Computed values

the reaction cyclo[C(O)CHCHCHCHCH]* → CHCHCHCHCHCO* on Rh(100) | harmonic transition-state theory on r²SCAN+rVV10//rev-vdW-DF2 (remark: the same calculation in rev-vdW-DF2 missed its lab check on barriers) | lg(k_fwd/s⁻¹) at 200 °C: 1.2 | lg(k_fwd/s⁻¹) at 300 °C: 3.3 | lg(k_fwd/s⁻¹) at 400 °C: 4.8 | log10 of the reverse rate constant in s⁻¹ at 300 °C: 4.5
the reaction CH3CH2OH* + Cl* → CH3CH2O* + HCl* on Mo(110) precovered with 8.0 Cl per nm², 1.12 nm² cell | harmonic transition-state theory on optB88-vdW//rev-vdW-DF2 (remark: the same calculation in rev-vdW-DF2 missed its lab check on clean surfaces' barriers; the layer rearranges into a higher form than its reference, and a lower one may exist; the barrier may be too high, as the path starts above the reactants' lowest state; may be too fast, as any rise to the separated fragments isn't counted) | log10 of the forward rate constant in s⁻¹ at 200 °C, per site at unit coverages: -0.6 | log10 of the forward rate constant in s⁻¹ at 300 °C, per site at unit coverages: 1.8 | log10 of the forward rate constant in s⁻¹ at 400 °C, per site at unit coverages: 3.4
formation of cyclo[CH2CH2CH2CHCH2CH2CHCH]* and H* from cyclo[CH2CH2CH2CH2CH2CH2CHCH]* on the Ir(100) facet | harmonic transition-state theory on r²SCAN+rVV10//rev-vdW-DF2 (remark: the same calculation in rev-vdW-DF2 missed its lab check on barriers) | lg(k_fwd/s⁻¹) at 200 °C: 8.4 | lg(k_fwd/s⁻¹) at 300 °C: 9.1 | lg(k_fwd/s⁻¹) at 400 °C: 9.6 | log10 k_b (s⁻¹ per site, unit coverages) at 300 °C: 5.2 | log10 of the reactive sticking coefficient at 300 °C: 0.0
the reaction CH3CH2OH* → CH2CH2OH* + H* on Ru(0001) precovered with 2.0 CH2CHCHCH2 per nm², 1.02 nm² cell | harmonic transition-state theory on rev-vdW-DF2 (remark: this method missed its lab check on clean surfaces' barriers) | lg(k_fwd/s⁻¹) at 200 °C: 4.9 | lg(k_fwd/s⁻¹) at 300 °C: 6.1 | lg(k_fwd/s⁻¹) at 400 °C: 7.0 | log10 k_b (s⁻¹ per site, unit coverages) at 300 °C: 4.9